{"formula": "rhodium (Rh)", "sg": "Fm-3m", "case": "unsupported 0.27-nm-thick nanosheet with (110) faces, made, 2 atomic layers, 300 K, current along [001]", "xc": "RPBE on rescaled r2SCAN geometries", "remark": "not checked against measurements", "ballistic conductance per unit width at E − E_F = -0.2 eV [G₀/nm]": 4.61, "ballistic conductance per unit width at E − E_F = -0.1 eV [G₀/nm]": 4.49, "ballistic conductance per unit width at E − E_F = +0.1 eV [G₀/nm]": 5.63, "ballistic conductance per unit width at E − E_F = +0.2 eV [G₀/nm]": 6.34}
{"formula": "amorphous SiO2 with 4.1 OH/nm²", "case": "tricarbonyl(1,3-cyclohexadiene)ruthenium adsorbed on a full inhibitor layer of butylphosphonic acid (bound by BuPO3H2 + OH* → PC4H10O3* + H2O; 3.4 per nm²), 1.45 nm² cell, gas at 10 Pa", "xc": "transition-state theory on ωB97M-V//r2SCAN+rVV10", "remark": "not checked against measurements; one patch of a glass that a learned potential made; the slab has a lower form; with estimated vibrations", "log10 θ_eq of the intact molecule at 250 °C, neglecting reactions": -8.0}
{"formula": "a-InGaZnO4 cooled at a rate of 3 × 10¹² K/s", "case": "O atom (bonded to 1 In, 2 Ga and 1 Zn; to 1 In and 2 Ga without the defect; 4.00 Å from the defect) at an O vacancy holding two H (charge 0; as two H on metals; the missing O was bonded to 3 Ga; nearest metals Ga at 1.6 Å, Ga at 2.1 Å, Ga at 2.8 Å, Ga at 2.9 Å and Zn at 3.3 Å)", "xc": "r2SCAN", "remark": "such values missed their lab check; a learned potential made the glass; includes a lasting rearrangement of the glass", "¹⁷O quadrupole coupling constant (C_Q) [MHz]": 3.72, "quadrupole asymmetry parameter η": 0.28}
{"formula": "hydrogenated amorphous silicon carbonitride (a-SiCN:H, 21 at.% H, Si46N32C26H28 cell)", "case": "one NO molecule", "xc": "transition-state theory on r2SCAN+rVV10", "remark": "not checked against measurements; the glass is a bond-switching model; the search can miss sites where the gas takes an electron or reacts; for the intact gas, which may also react with the glass; may be too low, as a cell with no path isn't counted; uncertain by an order of magnitude or more; a real film may be far more permeable; in some cells the gas reacts beyond the saddle", "median log10 gas permeability over 3 cells (mol·m⁻¹·s⁻¹·Pa⁻¹, dilute limit, 25 °C)": -31.6, "median log10 gas permeability over 3 cells (mol·m⁻¹·s⁻¹·Pa⁻¹, dilute limit, 200 °C)": -25.7, "median log10 gas permeability over 3 cells (mol·m⁻¹·s⁻¹·Pa⁻¹, dilute limit, 400 °C)": -22.7}
{"formula": "bare RuAl(110)", "case": "surface Al atom (bonded to 6 Ru and 4 Al, and to Si of the adsorbate; 0.1 Å below the adsorbate-free surface's top heavy atom) beside reacted SiMeCl3 (split into CH3Si (on Al and Ru) and 3 × Cl (on Al and Ru)), coverage 1.00 per nm²", "xc": "RPBE ΔSCF on r2SCAN+rVV10 geometries", "remark": "its lab check passed, but had no case like this; its calibration, in a metal, may not carry over; other products may be lower", "Fermi-referenced Al 2p3/2 XPS binding energy calibrated to a single measured peak [eV]": 72.03}
{"formula": "SnLa", "sg": "Cmcm", "case": "axes c < a < b", "xc": "r2SCAN + Boltzmann transport with electron-phonon scattering", "remark": "this method missed its lab check on Hall coefficients for a constant mean free path; so anisotropic that a polycrystal's value can lie far from the mean", "ordinary Hall effect (OHE) coefficient in a weak a-axis magnetic field at 295 K (negative for electrons) [×10⁻¹⁰ m³/C]": 2.76, "ordinary R_H at 295 K (H ∥ b, low-field limit, negative if electron-like) [×10⁻¹⁰ m³/C]": 9.37, "weak-field ordinary Hall constant at 295 K for a c-axis field (positive if hole-like) [×10⁻¹⁰ m³/C]": 6.28, "low-field ordinary Hall constant at 295 K, averaged over field directions (positive if hole-like) [×10⁻¹⁰ m³/C]": 6.14, "Hall mobility μ_H limited by electron-phonon scattering (T = 295 K, from orientationally averaged quantities) [cm²/Vs]": 9.6}
{"formula": "rhodium silicide (RhSi)", "sg": "Pnma", "xc": "optB88-vdW//rev-vdW-DF2", "E_f [eV/atom]": -0.71, "observed": "RhSi (P213): formation enthalpy = -122.17 kJ/mol, or -0.63312 eV/atom"}
{"formula": "interstitial hydrogen in amorphous indium gallium oxide (In:Ga = 2:1)", "case": "180-atom sample no. 7, Fermi level at the conduction band minimum, against ½H2", "xc": "HSE06 (relaxed in HSE06)", "remark": "a learned potential made the glass; not checked against measurements", "formation energy E^f[X^q] of the lowest-energy site, q = +1 [eV]": -1.44, "minimum E_form over sites (q = -1, non-hydride structures omitted at q = -1) [eV]": 0.79, "formation energy at the energetically preferred site for a hydroxyl beside a pair of trapped electrons, net charge -1 [eV]": 0.69}